Formula & Symmetry & Case & Method & Remark & Result \\
\hline
full-Heusler Ni$_{2}$ScSn & - & at the r2SCAN equilibrium geometry & DFT-PBEsol & - & ρ₀ × λ, isotropic constant electron mean free path 12.3 ×10⁻¹⁶ Ω m² \\
organosilicate glass (SiCOH) with 25% of its bridges as Si-CH$_{2}$-Si (Si$_{32}$C$_{16}$O$_{48}$H$_{32}$ model) & - & one CH4 molecule, transition structure at the bottleneck site of one cell, centred 1.43 Å from the nearest atom of the original gas-free glass, encircled by 11 Si, 5 C and 6 O ring atoms, nearest contact hydrogen to hydrogen at 1.79 Å & r²SCAN+rVV10 & the glass is a bond-switching model & sum of the net Bader charges of the molecule's atoms 0.00 e; maximum bond length in the molecule 1.090 Å; maximum host-atom displacement 2.13 Å; deformation energy of the glass 1.03 eV \\
HfO$_{2}$, tetragonal, S.G. P42/nmc, cation sites 6.25% Y and 6.25% Ta & - & Hf$_{28}$Y$_{2}$Ta$_{2}$O$_{64}$ SQS supercell, one configuration, matched to the polar phase's (001) plane at -2% biaxial strain, own lowest-energy orientation & r²SCAN+rVV10 & not checked against measurements; the tetragonal cell is distorted, and is tetragonal only on average & ⟨ε$_{∞}$⟩ 4.70 \\
4H-SiC & P63mc & interstitial B, 4H polytype, charge 0, spin 1/2, about Cs symmetry, nucleus: Si with 3 C at 1.86 to 1.89 Å and 1 B at 1.90 Å, 2.57 Å from the atom with the most spin & hybrid DFT (HSE06) & this charge is never the stable one & atomic spin population (Voronoi partitioning) 0.068 electrons; s contribution to the site's PAW-sphere spin magnetisation 0.017 electrons; l = 1 component of the spin population in the atom's PAW sphere 0.036 electrons; d contribution to the site's PAW-sphere spin magnetisation 0.005 electrons \\
wurtzite ZnO & P63mc & In on Zn's site next to a vacancy of Zn, charge +1, spin 1, about Cs symmetry, nucleus: O with 3 Zn at 1.91 to 1.94 Å, 3.56 Å from the atom with the most spin & hybrid DFT (HSE06) & - & isotropic hyperfine parameter a for ¹⁷O -2.16 MHz; anisotropic ¹⁷O hyperfine coupling constant b (A∥ = a + 2b) -1.83 MHz; ¹⁷O quadrupole coupling constant 3.25 MHz; asymmetry parameter of the electric-field-gradient (EFG) tensor 0.03; atomic spin population (Voronoi partitioning) 0.022 electrons; s contribution to the site's PAW-sphere spin magnetisation 0.001 electrons \\
polar o-Hf$_{0.5}$Zr$_{0.5}$O$_{2}$ with 18.8% of the cations replaced by Ge & - & mechanically free, single Hf$_{13}$Zr$_{13}$Ge$_{6}$O$_{64}$ SQS, monodomain, long axis as 1, polarization as 3, sign of P taken from the fluorite reference & DFT (LDA) & not checked against measurements & d33 -1.5 pm/V; d31 -7.0 pm/V; d32 -3.1 pm/V; d15 -15.1 pm/V; d24 20.6 pm/V; clamped-film piezoelectric coefficient d33,f along c -4.29 pm/V \\
gas-phase dissociative ionization e⁻ + SiH2(OMe2) → SiH2 + Me2O⁺ + 2 e⁻ & - & - & CCSD(T)//ωB97X-D3(BJ) & not checked against measurements & 0 K thermochemical limit for the reaction 10.74 eV \\
gas-phase reaction MoEt6 + NH3 → MoEt5(NH2) + C2H6 & - & - & CCSD(T)//PBE0-D3(BJ) & not checked against measurements; the barrier from the reactants' complex may be much higher & apparent enthalpy barrier of the single step at 298 K, relative to infinitely separated reactants 97.7 kJ/mol \\
amorphous indium zinc oxide with an atomic In:Zn ratio of 1:2 & - & O atom (bonded to 2 In and 2 Zn; 2.68 Å from the defect) at interstitial H (charge -1; as H on metal; nearest metals Zn at 1.6 Å, Zn at 1.8 Å, Zn at 2.3 Å, Zn at 3.1 Å and In at 3.3 Å) & HSE06 on r²SCAN geometries & such values missed their lab check; a learned potential made the glass; usually not the lowest form at this charge; includes a lasting rearrangement of the glass & ¹⁷O NMR quadrupolar coupling parameter C_Q 3.20 MHz \\
gas-phase reaction Ti(N(CH3)2)4 + cyclo[NHSiH2NHSiH2] → Ti(cyclo[NSiH2NHSiH2])(N(CH3)2)3 + HN(CH3)2 & - & second reactant: a molecular model of a silazane ring of two Si; surface modeled: silicon nitride & PBE0-D3(BJ)//ωB97X-D3(BJ) & not checked against measurements; a structure keeps a stray imaginary mode & ΔH‡ (298 K, singlet path, vs. separated reactants) 21.0 kJ/mol \\
interstitial O in loosely packed, low-density amorphous InGaZnO$_{4}$ (4.75 g/cm³) & - & at a site where it rests at charge 0 as a peroxide ion, with O bonded to Ga at 1.94 Å, Zn at 2.21 Å, and O bonded to Ga at 2.05 Å, In at 2.21 Å & HSE06 (relaxed in HSE06) & a learned potential made the glass; not checked against measurements, and a related check on crystals missed; one site in one model; includes a lasting rearrangement of the glass & (0/-1) thermodynamic transition level below the conduction band edge 1.24 eV; (-1/-2) thermodynamic transition level below the conduction band edge 1.45 eV; (0/-2) thermodynamic transition level above the valence band edge 1.38 eV; (0/-1) thermodynamic transition level above the valence band edge 1.48 eV; (-1/-2) thermodynamic transition level above the valence band edge 1.27 eV \\
gas-phase reaction ZnCl(NHiPr) → ZnCl(NH2) + propene & - & - & transition-state theory on ωB97M-V//PBE0-D3(BJ) & not checked against measurements & common logarithm of the unimolecular rate coefficient in the high-pressure limit (s⁻¹), 200 °C -17.7; common logarithm of the unimolecular rate coefficient in the high-pressure limit (s⁻¹), 300 °C -12.3; common logarithm of the unimolecular rate coefficient in the high-pressure limit (s⁻¹), 400 °C -8.5 \\
fcc Ir(100) with 7.6 nm⁻² of O, randomly deposited and then annealed & - & averaged over 2 independent structures, in-plane cell area 118 Å² & r²SCAN + Boltzmann transport & this method missed its lab check & complement of the specularity parameter, 1 - p (0 for specular scattering) 0.704; dρ/d(1/t) per surface in the thick-film limit 5.22 μΩ cm nm \\
Mo (110), bare & - & Mo(C6H6)2 adsorbed, surface cell area 1.12 nm² & r²SCAN+rVV10 & crowded by its periodic images; the adsorbed molecule has a nearly broken bond & difference in cell dipole moment, after minus before adsorption (positive if its positive end points outward) 0.79 e Å; work function change upon adsorption -1.34 eV; ΔE$_{ZPE}$ of adsorption -0.28 eV; entropy change on adsorption (harmonic approximation, 250 °C, 1 bar) -191 J/(mol K) \\
free-standing monolayer 2H-MoS2 & - & - & hybrid DFT (HSE06) & - & calculated energy gap 2.22 eV \\
the reaction AlHCl* → AlCl* + H* on Al-terminated θ-CuAl2(001) & - & - & rev-vdW-DF2 & this method missed its lab check & forward activation barrier from the adsorbed reactant 0.56 eV \\
HfO$_{2}$/Si(001) interface with a nearby oxygen vacancy & - & HfO$_{2}$ on the top face of Si(001), site bonded to 2 Hf plus 1 Si in the amorphous HfO$_{2}$, 1.1 Å from interface 1 & hybrid DFT (HSE06) & one site in one model & M$_{tot}$ (spin) for charge state 0 0.00 Bohr magnetons; shortest Si-Hf distance across the vacancy in charge state 0 3.08 Å \\
polar o-Hf$_{0.5}$Zr$_{0.5}$O$_{2}$ with 6.25% of the cations replaced by Ti & - & zero pressure, one Hf$_{15}$Zr$_{15}$Ti$_{2}$O$_{64}$ SQS & HSE06 on r²SCAN+rVV10 geometries & not checked against measurements & calculated energy band gap (counting any defect levels) 4.68 eV \\
fluorinated monoclinic ZrO2(-111), with 18.0 F per nm² & - & etch step *ZrF4 + HF(g) → *ZrF4-F + H (on 1 O) (HF splitting its H-F bond), at a site with one Zr that starts bonded to O at 1.97, O at 1.99, O at 2.24, F at 2.02, F at 2.07, F at 2.16 and F at 2.36 Å, 1.33 nm² cell & r²SCAN+rVV10 & not checked against measurements; the product is barely a minimum; the surface is metastable, as it has a lower form & reverse barrier 0.02 eV \\
gas-phase complex formed between MoOCl$_{3}$ and H$_{2}$O prior to the addition step that gives Mo(OH)$_{2}$Cl$_{3}$ & - & doublet state & ωB97X-D3(BJ) & - & entropy difference ΔS vs. free reactants (298 K, 1 bar) -158.3 J/(mol K); sum of Hirshfeld charges on the atoms of the first reactant -0.21 e; α minus β electron population on the first reactant's atoms 0.99 \\
subsurface interstitial C under the Ru/Si-terminated CsCl-type RuSi(110) surface & - & 1.4 C atoms/nm², most stable site up to 2.15 Å deep & rev-vdW-DF2 & - & C local vibrational mode (LVM) frequency, lowest of three, host frozen 564 cm-1; median of the three carbon vibration frequencies in the rigid-lattice approximation 568 cm-1; frozen-host frequency of the hardest of the three vibrational modes of the carbon atom 736 cm-1 \\
amorphous InGaZnO_x (In/Ga/Zn molar ratio 3/1/2) & - & Zn atom (bonded to 4 O; 3.92 Å from the defect) at an O vacancy (charge +2; the missing O was bonded to 3 In and 1 Zn; nearest metals Zn at 1.9 Å, In at 2.3 Å, In at 2.4 Å, In at 2.6 Å and In at 3.4 Å) & LAK on r²SCAN geometries & such values missed their lab check; a learned potential made the glass; includes a lasting rearrangement of the glass & C_Q (e²qQ/h) of ⁶⁷Zn -30.7 MHz \\
α-cristobalite SiO2(101) with 4.9 F per nm² & - & etch step (*O)3SiF + HF(g) + H2O(g) → (*O)2SiF2 + *OH + H2O(g) (HF breaking the Si-O back bond, with H2O as the proton's relay), 1.63 nm² cell & HSE06-D3(BJ)//r²SCAN+rVV10 with a ωB97M-V cluster correction & not checked against measurements; a better way to the gas may need less & desorption energy of the gas-phase product 0.57 eV \\
W (110), bare & - & reaction Ru(EtCp)(NC4H4) → Ru(EtCp)* + NC4H4* (Ru(EtCp)(NC4H4) = (ethylcyclopentadienyl)(pyrrolyl)ruthenium), surface cell area 1.13 nm² & RPBE//r²SCAN+rVV10 & r2SCAN+rVV10 missed its lab check on barriers; a higher saddle may lie on the way & transition-state energy relative to the separated reactants -1.57 eV \\
H$_{2}$O/diamond(100)-(2×1) with one H on every dimer atom & - & adsorbed without dissociation, 0.99/nm² & r²SCAN+rVV10 & - & deformation energy of the surface 0.00 eV; ΔE$_{def}$ of the adsorbate 0.00 eV; E$_{int}$ between the deformed adsorbate and surface -0.15 eV; E$_{ads}$,nl (nonlocal dispersion part of the adsorption energy) -0.07 eV; adsorption ΔZPE 0.03 eV; largest harmonic wavenumber of the adsorbed species 3887 cm-1 \\
TiN(111), with a full layer of O in the places of the next N, and H on one O in three versus amorphous SiO2 with 4.1 OH per nm² & - & initial uptake of HfCl4 after the inhibitor acetic acid (100 Pa; a layer with a one-molecule gap in each cell wherever it stays), precursor at 10 Pa & transition-state theory on optB88-vdW//r²SCAN+rVV10 (no better than guessing on published processes) & r2SCAN+rVV10 missed its lab check on sticking probabilities; first steps on ideal surfaces, not a film's selectivity; one patch of a glass that a learned potential made; the slab has a lower form; this approach missed its lab check on selectivity; uptake on SiO2 may be too low; uptake on oxidised TiN is rough & log10 of the uptake rate ratio, surface-oxidized TiN versus SiO$_{2}$, 150 °C 0.0 \\
amorphous Al$_{2}$O$_{3}$ surface bearing 7.2 OH groups per nm² & - & MoCl5 adsorbed on a full inhibitor layer of benzotriazole (bound by benzotriazole + OH* → C6H4N3* + H2O; 3.6 per nm²), less one molecule per cell,, surface cell area 1.11 nm² & HSE06-D3(BJ)//r²SCAN+rVV10 & not checked against measurements; one patch of a glass that a learned potential made; the slab has a lower form & molecular adsorption energy (negative if bound) -1.54 eV \\
wurtzite AlN & - & Al-site vacancy paired with H at an interstitial site, charge 0, spin 1, about Cs symmetry, nucleus: N with 3 Al at 1.83 to 1.84 Å, 3.35 Å from the atom with the most spin & r²SCAN on HSE06 geometries & in a test radical the isotropic part was over 25% off the all-electron value & ¹⁴N isotropic hyperfine coupling constant 13.5 MHz; ¹⁴N dipolar HFCC A$_{dip}$ (A∥ = A$_{iso}$ + 2A_dip) 6.69 MHz \\
the gas-phase reaction Co(SiCl3)(CO)4 → Co(CO)4 + SiCl3 & - & - & a collision-limit estimate on r²SCAN-D4//PBE0-D3(BJ) & not checked against measurements & log10 of an upper bound on the high-pressure rate constant in s⁻¹ at 200 °C -6.6; log10 of an upper bound on the high-pressure rate constant in s⁻¹ at 300 °C -1.9; log10 of an upper bound on the high-pressure rate constant in s⁻¹ at 400 °C 1.5 \\
dissociative attachment process e + SiOCl(OH) → Cl + SiO(OH)⁻ in the gas phase & - & - & PBE0-D3(BJ)//ωB97X-D3(BJ) & not checked against measurements & 0 K thermochemical limit for the reaction 1.99 eV \\
gas-phase ligand exchange between Cu(acac)2 and Zn(C$_{2}$H$_{5}$)$_{2}$ to give Cu(C$_{2}$H$_{5}$)(acac) and Zn(C$_{2}$H$_{5}$)(acac) & - & acac: acetylacetonate & ωB97X-D3(BJ) & - & r_Cu–C (new bond in product 1) 1.92 Å; Cu–C Mayer bond order in the first product (new bond) 0.99; Hirshfeld atomic charge of copper in product 1 0.56 e; r_Zn–O (new bond in product 2) 1.95 Å; Mayer bond order between the newly bonded Zn and O atoms in the second product 1.01; Hirshfeld charge of the zinc atom in the second product 0.51 e \\
hydroxylated (001) face of anatase-phase TiO$_{2}$ bearing 4.7 terminal OH groups per square nanometer & - & Ti atom (in C9H21O3Ti; bonded to 3 O, and to 2 O of the surface) of the adsorbed product of the step O-H* + Ti(OiPr)4 → O-Ti(OiPr)3* + iPrOH, adsorption density 0.78 nm⁻² & HSE06 ΔSCF on r²SCAN+rVV10 geometries & not checked against measurements; the real surface's full reconstruction is left out; the product may have lower forms; less sure for a transition metal in a compound & core-level Ti 2p3/2 binding-energy shift (relative to Ti bonded to 4 O in gaseous Ti(OiPr)4) 0.25 eV \\